Calculated properties

gaseous SOF3, name: trifluorooxosulfur | binary-encounter-Bethe (BEB) theory on G0W0 levels//ωB97X-D3(BJ) (remark: not checked against measurements) | k_ion (Maxwellian electrons, k_BT = 2 eV) 2.6e-17 m³/s | k_ion (Maxwellian electrons, k_BT = 3 eV) 3.7e-16 m³/s | k_ion (Maxwellian electrons, k_BT = 5 eV) 3.9e-15 m³/s | k_ion (Maxwellian electrons, k_BT = 10 eV) 3.1e-14 m³/s
gaseous CH2F2, name: difluoromethane | binary-encounter-Bethe (BEB) theory on G0W0 levels//ωB97X-D3(BJ) (remark: not checked against measurements) | k_ion (Maxwellian electrons, k_BT = 2 eV) 1.4e-17 m³/s | k_ion (Maxwellian electrons, k_BT = 3 eV) 2.3e-16 m³/s | k_ion (Maxwellian electrons, k_BT = 5 eV) 2.5e-15 m³/s | k_ion (Maxwellian electrons, k_BT = 10 eV) 2e-14 m³/s